Calculated properties

HSE gives Mn incorporated on the Ga sublattice in IGZO (P2/m, monoclinic) (Ga and Zn ordered in rows, charge +2, spin 1, about Cs symmetry, nucleus: O with 1 Mn at 1.82 Å and 3 In at 2.27 to 2.34 Å, 1.82 Å from the atom with the most spin) a principal component of A(¹⁷O) with the smallest absolute value of -5.04 MHz, an intermediate-magnitude principal value of the ¹⁷O hyperfine tensor of -6.70 MHz, a largest-magnitude principal value of the ¹⁷O hyperfine tensor of 8.69 MHz and a core contribution to the ¹⁷O Fermi contact term of 0.11 MHz. RPBE//rev-vdW-DF2 gives the elementary step CH2CHC* → CHCHC* + H* at the Co/Si-terminated (100) surface of CoSi (remark: not checked against measurements) a ΔEr (each adsorbed species calculated separately) of 0.27 eV.